Formula, System, Method, Remark, log10(kf/s⁻¹) at 200 °C, log10(kf/s⁻¹) at 300 °C, log10(kf/s⁻¹) at 400 °C
reaction Ru(CH2CHCHCH2)(PhEt)* → Ru(cyclo[C(CHCH3)CHCHCHCHCH])(CH2CHCHCH2)* + H* on Ru(10-11), PhEt: ethylbenzene, harmonic transition-state theory on optB88-vdW//rev-vdW-DF2, "the same calculation in rev-vdW-DF2 missed its lab check on barriers; an adsorbate's ring lies on the surface, and has nearly left its metal", 6.8, 7.8, 8.5